First-principles data

Formula	Space group	Case	Theory	Remark	Activation energy of diffusion at a fixed vacancy concentration [eV]
MoN	Pnma	Cu migration by the vacancy mechanism, on Mo's site, paired with a vacancy of Mo, axes b < c < a	RPBE on r2SCAN geometries	the same calculation in r2SCAN missed its lab check; the perfect host can distort, which makes this less sure; a structure wasn't relaxed in its final electronic state	2.26
TiSi2	Fddd, no. 70	Ga diffusion by exchange with a vacancy, on Si's site, paired with a vacancy of Si, axes a < b < c	RPBE on r2SCAN geometries	the same calculation in r2SCAN missed its lab check	0.53
Ta2C	P-3m1, no. 164	Ni diffusion by exchange with a vacancy, on Ta's site, paired with a vacancy of Ta	r²SCAN	this method missed its lab check	2.41
TiN	Fm-3m, no. 225	Co diffusion by exchange with a vacancy, on N's site, paired with a vacancy of N	r²SCAN	this method missed its lab check	2.64